DFT results

Within DFT-PBEsol, SnNa2I2Cl2 [Cmmm, orthorhombic] is found to have a mean interatomic distance between chlorine and its 4 nearest neighbouring atoms of 2.934 Å.